Simulation summary

Formula; Case; Functional; Remark; Result
TaB(010)/Ba2ZnAs2(010); -; r2SCAN+rVV10 with HSE06 band edges; this method failed a lab check: a barrier's change between two metals on one substrate; "φ_Bn 0.12 eV; φ_Bp 1.00 eV"
Nb3Se4(10-10)/SiO2(001) (I-42d); -; r2SCAN+rVV10 with HSE06 band edges; this method failed a lab check: a barrier's change between two metals on one substrate; "φ_Bn 3.40 eV; φ_Bp 4.43 eV"
Ru on an AlGaN2(0001) substrate; -; r2SCAN with HSE06 band edges; this method failed its lab check; "φ_Bn 2.46 eV; φ_Bp 1.72 eV"
HfRh3 on an AlGaN2(0001) substrate; -; r2SCAN with HSE06 band edges; this method failed its lab check; "φ_Bn 1.93 eV; φ_Bp 2.26 eV"
amorphous Ta0.6Si0.4O2.3 on Si; -; r2SCAN with hybrid band edges; "a learned potential made the glass; this method failed its lab check"; "ΔE_c (insulator relative to the semiconductor) 0.923 eV; ΔE_v (semiconductor relative to the insulator) 4.34 eV"
ScSe(100)/Sr2Ge(100); -; r2SCAN+rVV10 with HSE06 band edges; this method failed a lab check: a barrier's change between two metals on one substrate; "φ_Bn 0.62 eV; φ_Bp 0.16 eV"
Ca2In on an InP(100) substrate; -; r2SCAN with HSE06 band edges; this method failed its lab check; "φ_Bn -0.03 eV; φ_Bp 1.37 eV"
VNi2Ga on a c-BN(001) substrate; -; r2SCAN with HSE06 band edges; this method failed its lab check; "φ_Bn 3.28 eV; φ_Bp 2.50 eV"
Sn(100)/BaO(001) (rock salt type); -; r2SCAN+rVV10 with HSE06 band edges; -; φ_Bn 0.94 eV
K on a SiGe(100) substrate; -; r2SCAN with HSE06 band edges; -; "φ_Bn 0.92 eV; φ_Bp 0.11 eV"
PtSn4 on an AlGaAs2(001) substrate; -; r2SCAN with HSE06 band edges; this method failed its lab check; "φ_Bn 0.95 eV; φ_Bp 0.79 eV"
VS2/monolayer α-In2Se3 (tetrahedral In down) junction; -; r2SCAN+rVV10 with HSE06 band edges; this method failed a lab check: a barrier's change between two contacts, against spectra; "φ_Bn 1.292 eV; φ_Bp 0.246 eV"
substitutional Ge on the Si site at the C49-TiSi2(021)/Si(110) interface; 1.19×10¹⁴ per cm²; r²SCAN; "an idealized interface; this method failed its lab check"; "n-type Schottky barrier Φ_Bn 0.40 eV; p-type SBH 0.38 eV"
NiTe2/monolayer GeSe junction; -; r2SCAN+rVV10 with HSE06 band edges; this method failed a lab check: a barrier's change between two contacts, against spectra; "φ_Bn 1.21 eV; φ_Bp 0.66 eV"
Bi3Se4(0001)/KAgO(211); -; r2SCAN+rVV10 with HSE06 band edges; this method failed a lab check: a barrier's change between two metals on one substrate; "φ_Bn 2.14 eV; φ_Bp 0.82 eV"
LaPt5 on a Si(110) substrate; -; r2SCAN with HSE06 band edges; this method failed its lab check; "φ_Bn 0.72 eV; φ_Bp 0.40 eV"
Zn(0001)/monolayer WSSe (Se side down) junction; -; r2SCAN+rVV10 with HSE06 band edges; this method failed a lab check: a barrier's change between two contacts, against spectra; "φ_Bn 0.812 eV; φ_Bp 1.118 eV"
Gd on an InAlAs2(001) substrate; -; r2SCAN with HSE06 band edges; "this method failed a lab check: a barrier's change between two contacts on one III–V crystal; this method failed a lab check: a barrier's change between two nitrides or other such compounds on Si or Ge; 4f levels left out"; "φ_Bn 0.46 eV; φ_Bp 0.90 eV"
NiGe(010)/Ge(001) interface with N substituted for Ge; 1.55×10¹⁴ per cm²; HSE06; "another sort of site lies lower; an idealized interface; the same calculation in r2SCAN failed its lab check"; "n-type Schottky barrier Φ_Bn 0.67 eV; p-type SBH 0.08 eV"
Cr5B3(101)/HfSe3(001); -; r2SCAN+rVV10 with HSE06 band edges; this method failed a lab check: a barrier's change between two metals on one substrate; "φ_Bn -0.08 eV; φ_Bp 0.91 eV"
Ti2In5 on a 4H-SiC(0001) substrate; -; r2SCAN with HSE06 band edges; this method failed its lab check; "φ_Bn 1.41 eV; φ_Bp 1.73 eV"
Pt(001)/Si3N4(0001) (β-silicon nitride structure); -; r2SCAN+rVV10 with HSE06 band edges; -; φ_Bn 4.19 eV
Co2Si(100)/CuAlSe2(101); -; r2SCAN+rVV10 with HSE06 band edges; this method failed a lab check: a barrier's change between two metals on one substrate; "φ_Bn 1.34 eV; φ_Bp 0.97 eV"
Ti2Pd on a ZnO(0001) substrate; -; r2SCAN with HSE06 band edges; this method failed its lab check; "φ_Bn -0.58 eV; φ_Bp 3.08 eV"